Ba$_{2}$Ni$_{4}$Ga$_{3}$Ge (space group P$\bar{4}$m2, no. 115) by r²SCAN => E$_{f}$ -0.31 eV per atom
Mg5SeS4 (space group I4/mmm) by HSE => calculated VBM–CBM gap 3.51 eV
RuRh$_{5}$ (space group P4/mmm, no. 123) by r²SCAN => energy width ΔE of the hyperbolic window 0.00 eV, average interband ε₂ between 800 and 2500 nm 79
Fr2AgSbBr6 (space group Fm-3m) by r2SCAN+rVV10 => ΔE$_{hull}$ 0.0 meV per atom, density 5.51 g/cm3, heat of formation with spin-orbit effects included -1.220 eV per atom